Simulation summary

oxygen on the (110) face of tungsten after a 10-langmuir dose of O2 at 450 K was studied in BEEF-vdW (VASP), where its differential O adsorption energy at the final coverage equals -3.60 eV and its average oxygen chemisorption energy equals -3.87 eV.

Within r2SCAN (VASP), O/Pt(111) at +2% strain after exposure to 10 L of O2 at 450 K is found to have a differential O adsorption energy at the final coverage of -1.44 eV and an average oxygen chemisorption energy of -1.40 eV.

Within PET-MAD (a learned potential), oxygen on the (111) face of iridium after a 100-langmuir dose of O2 at 300 K is found to have a differential O adsorption energy at the final coverage of -2.13 eV and an average oxygen chemisorption energy of -2.44 eV.

Within BEEF-vdW (VASP), oxygen adsorbed on a single atomic layer of platinum on ruthenium (0001) after a dose of 1 langmuir of O2 at 350 kelvin is found to have a differential O adsorption energy at the final coverage of -0.305 eV and an average oxygen chemisorption energy of -0.247 eV.

Within PET-MAD (a learned potential), oxygen on the (110) face of molybdenum after a 1-langmuir dose of O2 at 600 K is found to have a differential O adsorption energy at the final coverage of -5.10 eV and an average oxygen chemisorption energy of -5.07 eV.

Within the mean of r2SCAN and BEEF-vdW, oxygen on the (0001) face of cobalt after a 10-langmuir dose of O2 at 300 K (remark: a bulk oxide is more stable) is found to have a differential O adsorption energy at the final coverage of -2.20 eV and an average oxygen chemisorption energy of -2.46 eV.

oxygen on the (0001) face of ruthenium after a 3-langmuir dose of O2 at 300 K was studied in r2SCAN (VASP), where its differential O adsorption energy at the final coverage equals -3.03 eV and its average oxygen chemisorption energy equals -2.99 eV.

oxygen on the (111) face of gold after a 300-langmuir dose of O2 at 600 K was studied in PET-MAD (a learned potential), where its differential O adsorption energy at the final coverage equals -0.804 eV and its average oxygen chemisorption energy equals -0.861 eV.

oxygen on the (111) face of palladium after a 30-langmuir dose of O2 at 200 K was studied in PET-MAD (a learned potential), where its differential O adsorption energy at the final coverage equals -0.945 eV and its average oxygen chemisorption energy equals -1.72 eV.

Within PET-MAD (a learned potential), oxygen adsorbed on a single atomic layer of platinum on iridium (111) after a dose of 3 langmuir of O2 at 400 kelvin is found to have a differential O adsorption energy at the final coverage of -1.02 eV and an average oxygen chemisorption energy of -1.41 eV.

Within PET-MAD (a learned potential), oxygen on the (111) face of aluminum after a 10-langmuir dose of O2 at 450 K is found to have a differential O adsorption energy at the final coverage of -5.81 eV and an average oxygen chemisorption energy of -5.80 eV.

oxygen on the (110) face of niobium after a 3-langmuir dose of O2 at 350 K was studied in the mean of r2SCAN and BEEF-vdW, where its differential O adsorption energy at the final coverage equals -4.75 eV and its average oxygen chemisorption energy equals -4.79 eV.

oxygen adsorbed on a single atomic layer of palladium on gold (111) after a dose of 1000 langmuir of O2 at 200 kelvin was studied in the mean of r2SCAN and BEEF-vdW, where its differential O adsorption energy at the final coverage equals -1.25 eV and its average oxygen chemisorption energy equals -1.32 eV.

Within PET-MAD (a learned potential), oxygen on Os(0001), after 100 L of O2 at 300 K is found to have a differential O adsorption energy at the final coverage of -2.24 eV and an average oxygen chemisorption energy of -2.95 eV.

oxygen adsorbed on a single atomic layer of rhodium on iridium (111) after a dose of 50 langmuir of O2 at 450 kelvin was studied in the mean of r2SCAN and BEEF-vdW, where its differential O adsorption energy at the final coverage equals -1.51 eV and its average oxygen chemisorption energy equals -1.74 eV.

Within the mean of r2SCAN and BEEF-vdW, oxygen adsorbed on a single atomic layer of palladium on ruthenium (0001) after a dose of 1 langmuir of O2 at 450 kelvin is found to have a differential O adsorption energy at the final coverage of -0.765 eV and an average oxygen chemisorption energy of -0.759 eV.